DFT results

amorphous W<sub>2</sub>N with one W atom replaced by Ir, mean over sites; PBEsol on r²SCAN geometries (remark: not checked against measurements; a learned potential made the glass; some hops differ from the host atom's; sites were chosen for an easy hop of the host's atom); binding energy with an adjacent tungsten vacancy, positive when binding is favorable 0.02 eV